Computed values

Crystal, Space group, System, measured, Theory, Result
V₂PrK₂RbO₈, "C2/m, no. 12", -, -, r²SCAN, formation energy from the elements -2.76 eV/atom
InNbF8, P1, -, -, r2SCAN+rVV10, average volume per atom 14.7 Å³ per atom
Rb3W2O8, C2/m, -, -, r²SCAN, average surface energy γ_avg of the Wulff particle 0.25 J/m^2; fraction of the Wulff shape covered by the predominant {hkl} family 27 %; flatness of the Wulff construction 1.11; elongation of the equilibrium morphology 1.01; E_f of a 5 nm nanoparticle -2.147 eV/atom
Al₂GaSe₃, "P3̄c1, no. 165", neutral Se vacancy (V(Se)), -, r2SCAN+D4, M_tot(with vacancy) − M_tot(pristine) 0.00 μ_B
GaRh₄GeAs₂(001) surface, "Pm, no. 6", -, -, r2SCAN+rVV10, surface energy σ 1.85 J/m^2
HfCdCu₂S₄, "P4̄2m, no. 111", -, -, r²SCAN, shear modulus G 17 GPa; Young's modulus (Y) 46 GPa
FeAsO4, P-1, -, "FeAsO4 (monoclinic, P21/c): density 4.32 g/cm³ (single crystal, specific gravity)", r2SCAN+U+rVV10, volumetric mass density 4.15 g/cm3; energy above the convex hull of competing phases 38 meV per atom
Ni₂ThSi₂, "I4/mmm, no. 139", -, -, r²SCAN, formation energy from the elements -0.85 eV/atom
ZnIn2SnN4, I-4, -, -, r2SCAN+rVV10, volumetric mass density 6.77 g/cm3; energy above the convex hull of competing phases 15 meV per atom; energy of cohesion 3.84 eV/atom
Ca₄SbAs, "I4mm, no. 107", -, -, HSE, computed band gap Eg 0.60 eV
W3Mo, Fm-3m, -, -, r²SCAN, volumetric mass density 16.97 g/cm3; energy above the convex hull of competing phases 2 meV per atom; energy of cohesion 7.39 eV/atom; electronic density of states at the Fermi level N(EF) 0.45 per eV per atom
B₄O₃N₂, "P31m, no. 157", -, -, r²SCAN, formation energy from the elements -2.00 eV/atom
AgTi3S6, P-31m, -, -, r²SCAN, bulk modulus B0 54 GPa
TlSbF₆(112̄0) surface, "R3̄, no. 148", -, -, r2SCAN+rVV10, IP 8.93 eV
HfGe2, Cmcm, neutral Ge vacancy, -, r²SCAN, E_vac (most electronegative element) 0.48 eV; M_tot(with vacancy) − M_tot(pristine) 0.00 μ_B
WTaHf₃Si₃N, "P6₃22, no. 182", -, -, r²SCAN, computed band gap Eg 0.00 eV